Compound, System, Functional, Remark, Molecular adsorption energy (negative if bound) [eV]
amorphous SiO₂ surface bearing 4.1 OH groups per nm², "tetrakis(dimethylamido)hafnium adsorbed on a full inhibitor layer of 2,2,6,6-tetramethyl-3,5-heptanedione (enol) (bound by Hthd + OH* → C11H19O2* + H2O; 1.4 per nm²), less one molecule per cell,, 1.45 nm² surface unit cell", r2SCAN+rVV10, not checked against measurements; one patch of a glass that a learned potential made; the slab has a lower form, -1.19